Simulation summary

ωB97M-V//ωB97X-D3(BJ) run on gas-phase dissociation Co(CO)2(NO)(SMe2)⁺ → Co(CO)2(NO) + Me2S⁺ (remark: not checked against measurements; spin-contaminated) finished: dissociation energy (T = 0 K) = 2.91 eV
r2SCAN ΔSCF run on AlN, Ga-on-Al substitution adjacent to a S-on-N substitution (GaAl–SN), charge +1, atom: Al with 3 N at 1.85 Å and 1 S at 2.26 Å, 2.3 Å from the defect (remark: such values missed their lab check, which had only other elements) finished: Al 2p core-level binding energy shift from the defect-free crystal = 0.69 eV, initial-state term of ΔEB(Al 2p) (defective minus perfect crystal) = 0.77 eV, core-hole screening component of the aluminum 2p XPS chemical shift vs. the defect-free crystal = -0.08 eV
r2SCAN ΔSCF on r2SCAN+rVV10 geometries run on a-Si3N4 with 4.3 F/nm² and 4.3 NH/nm², O atom (bonded to 2 Si of the surface) of adsorbed atomic O, coverage 0.86 per nm² (remark: its lab check passed, but had no case like this; one small patch, and a learned potential made the glass; the surface is metastable, as it has a lower form; a bond of the surface opens) finished: O 1s core-level binding energy (CLBE, from the surface's pre-adsorption vacuum level, aligned to one measured peak) = 537.27 eV
DFT-r2SCAN run on NiGe (Pnma), MnP-type structure, axes b < a < c, in tension along [100], other stresses relaxed (remark: not checked against measurements) finished: engineering tensile strain at peak stress = 24 %
r2SCAN+rVV10 run on Mg-doped t-Hf0.5Zr0.5O2 (P42/nmc) with 3.12% cation substitution, 1.56% charge-compensating and 1.56% uncompensated O vacancies per O site, stress-free, one quasi-random Zr16Hf15MgO62 cell finished: volume per cation = 33.14 Å³
rev-vdW-DF2 run on CH3CH(CH3)OH* on Rh(111) bearing 2.5 pre-adsorbed N,N′-dimethylacetamidinate (Me-amd) ligands per nm², 1.57 nm² cell, Me-amd: N,N'-dimethylacetamidinate (remark: this method missed its lab check on clean surfaces) finished: E_ads (negative if bound) = -0.83 eV
r2SCAN on r2SCAN+rVV10 geometries run on Hf_Ti defect at a head-to-tail 90° (101) domain wall in tetragonal PbTiO3, charge 0, defect at (0.5, 0.5, 0.5) of the non-polar parent's cell, one defect per 89 Å² of wall (remark: not checked against measurements) finished: defect–domain-wall binding energy (positive = attractive) = 0.132 eV, absolute difference in defect energy between the two domains = 0.001 eV
DFT-r2SCAN run on alpha-Al2O3 (R-3c), interstitial Mo, net spin 2 μB at charge +4 and 3 μB at charge +3 (remark: the same atoms are lower as another defect; an unsure charge correction; such barriers missed their lab check, and real ones can be far lower) finished: classical hole capture barrier at charge +3 from the configuration coordinate diagram = 0.03 eV, Marcus barrier height for hole trapping at the defect with charge +3 = 0.03 eV
LC-ωPBE-D3(BJ)/SMD//B3LYP-D4 run on aqueous cleavage of the Si-Si bond of SiF-Si at a corner of a ten-atom cage cut from silicon and capped with H, as on a (111) face (a cluster model of silicon) by acid hydrolysis with H3O⁺, 3 further explicit waters, etchant at 1 mol/L, an alternative to the lowest path found, direct path with no adduct (remark: this method missed its lab check; a structure keeps a stray imaginary mode; probably too high, as the hydronium must stay beside the bond) finished: ΔG‡(25 °C, largest rise from reactants or any earlier minimum) = 183.1 kJ/mol
r2SCAN on HSE06 geometries run on alpha-quartz SiO2 (P3_221), Sn-on-Si substitution adjacent to a Na interstitial defect (Sn_Si–Na_i), charge 0, spin 1/2, about C1 symmetry, nucleus: O with 1 Si at 1.59 Å and 1 Sn at 1.99 Å, 1.99 Å from the atom with the most spin finished: quadrupolar coupling constant χ of oxygen-17 = 3.90 MHz, ∫(ρ↑ − ρ↓) dV over the atom's Voronoi cell = 0.167 electrons
HSE06-D3(BJ) on r2SCAN+rVV10 geometries run on a parallel bilayer of H-WTe2 on ZrS2 midway between AbC AbA and AbC BcB stacking, sites lettered from the bottom, anions in capitals, strained to a common lattice (remark: not checked against measurements; rough, as the gap is nearly or fully closed) finished: electrostatic potential offset between vacuum plateaus (top minus bottom) = 177.5 mV
DFT-HSE06 run on ZrSiO4 (I4_1/amd), N-on-O substitution adjacent to a N-on-O substitution (NO–NO), charge +1, spin 1/2, about C1 symmetry, nucleus: N with 1 N at 1.36 Å, 1 Si at 1.78 Å and 1 Zr at 2.16 Å, part of the defect and with the most spin (remark: a lower, rearranged state exists) finished: p-projected spin magnetization within the atom's PAW sphere = 0.392 electrons
PBE0-D3(BJ)/SMD//B3LYP-D4 run on the aqueous cleavage of the Si-C bond of SiH-CH2 at a corner of the cage Si4(CH2)6, whose other corners bear H (a cluster model of SiC) by acid hydrolysis with H3O⁺, 3 further explicit waters, etchant at 1 mol/L, dissociative path (remark: this method missed its lab check; the change with temperature is unreliable; probably too high, as the hydronium must stay beside the bond) finished: log10 of the per-bond transition state theory rate in s⁻¹ at 80 °C in 1 M etchant = -14.2, log10 of the per-bond transition state theory rate in s⁻¹ at 160 °C in 1 M etchant = -10.8
DD-r2SCAN run on m-ZrO2, N-on-O substitution adjacent to a N-on-O substitution (NO–NO), in its lowest form at each charge (remark: not checked against measurements) finished: relaxation volume of the defect with charge +3, electron chemical potential at the VBM = 3.0 Å³, Ω_rel for q = +3 with EF at the conduction-band minimum = 4.0 Å³
r2SCAN+rVV10 run on HfO2 with the monoclinic P21/c structure and 12.5% cationic substitution by Ti, clamped to the polar phase's (111) plane at +2% biaxial strain, in its own lowest orientation, one quasi-random Hf28Ti4O64 cell (remark: not checked against measurements) finished: energy referenced to the polar Pca21 film = -15.3 meV per formula unit
ωB97M-V//ωB97X-D3(BJ) run on gas-phase dissociation Se(NH2)(OtBu)⁺ → Se(NH2) + OtBu⁺ (rearranged) (remark: not checked against measurements) finished: dissociation energy (T = 0 K) = 0.27 eV
PBEsol on r2SCAN geometries run on Ta interstitial in hydrogenated amorphous silicon carbonitride (a-SiCN:H, 39 at.% H), charge +2, Fermi level at mid-gap, mean over cells' lowest sites (remark: not checked against measurements; the glass is a bond-switching model; the glass settled further in some cells) finished: dissolution energy relative to bulk Ta = 3.82 eV, E_sol (ref. free Ta atom) = -5.11 eV
LDA on r2SCAN+rVV10 geometries run on free-standing SnO2(110) thin film (rutile, P42/mnm, 6 cation layers), 2×1 cell, bare, doped with 2 Al for Sn and 1 O vacancy per 43 Å² cell, dopants in the outermost cation layer (remark: not checked against measurements) finished: solution energy (taking up corundum and giving off rutile SnO2) = 0.954 eV per Al, change in the vacuum level difference across the slab relative to the undoped slab (surface closer to the dopants minus surface farther away) = 0.05 eV
DFT-r2SCAN run on monoclinic Ga2O3, Si-on-Ga substitution adjacent to interstitial O (Si_Ga–O_i), charge -1, at a 4-fold site of Ga, C1 symmetry, local vibrational mode: the 3rd highest of 3 (remark: its lab check passed, but had no case like this; the structure may be metastable in r2SCAN; may lie within the host's longitudinal optical band) finished: harmonic vibrational frequency = 839 cm^-1, wavenumber ν̃ in the harmonic approximation (Si-30 replacing Si-28 on the defect's Si site) = 837 cm^-1, harmonic wavenumber after ¹⁶O → ¹⁸O isotopic substitution of the defect's oxygen = 835 cm^-1
DFT-r2SCAN run on amorphous In-Ga oxide (In:Ga = 1:5), O atom (bonded to 3 Ga; 3.14 Å from the defect) at an O vacancy holding one H (charge -1; as H on metal; the missing O was bonded to 1 In and 2 Ga; nearest metals Ga at 1.7 Å, In at 1.9 Å, Ga at 2.1 Å, Ga at 3.1 Å and Ga at 3.6 Å) (remark: such values missed their lab check; a learned potential made the glass; metals trap two of the electrons, and in HSE06 such forms are almost never as stable as charge +1) finished: oxygen-17 quadrupolar coupling C_Q = 5.43 MHz, ηQ = 0.22
rev-vdW-DF2 run on the reaction Al(CH3)3* → Al(CH3)2* + CH3* on Mo(321) precovered with 5.4 Al per nm², 1.11 nm² cell (remark: this method missed its lab check on clean surfaces' barriers; the barrier may be too low, as DFT didn't follow the whole path) finished: energy of the activated complex relative to the reactant in the gas phase = -1.60 eV
DFT-HSE06 run on As vacancy in the interfacial region of pseudomorphic In0.5Ga0.5P on GaAs(001), 2.1 Å into the GaAs from interface 1, at a site bonded to 4 Ga, Fermi level at the VBM of GaAs, against grey As (remark: one site in one model; not checked against measurements) finished: defect formation energy E_f for q = +3 = 3.19 eV, defect formation energy E_f for q = +2 = 3.26 eV, defect formation energy E_f for q = +1 = 3.02 eV, defect formation energy E_f for q = 0 = 3.78 eV, defect formation energy E_f for q = -1 = 4.47 eV
rev-vdW-DF2 run on reaction HMe-amd* → Me-amd* + H* on Al-terminated NiAl(100), HMe-amd: N,N'-dimethylacetamidine, Me-amd: N,N'-dimethylacetamidinate (remark: this method missed its lab check) finished: transition-state energy relative to the adsorbed reactant = 1.06 eV, energy of the activated complex relative to the reactant in the gas phase = -2.13 eV
HSE06 on r2SCAN geometries run on amorphous In-Ga-Zn oxide (In:Ga:Zn = 2:1:1), O atom (bonded to 4 In; 2.72 Å from the defect) at interstitial H (charge +1; as a hydroxyl; nearest metals In at 2.5 Å, In at 2.5 Å, Ga at 2.5 Å, Ga at 2.5 Å and In at 2.9 Å) (remark: such values missed their lab check; a learned potential made the glass) finished: oxygen-17 quadrupolar coupling C_Q = 1.45 MHz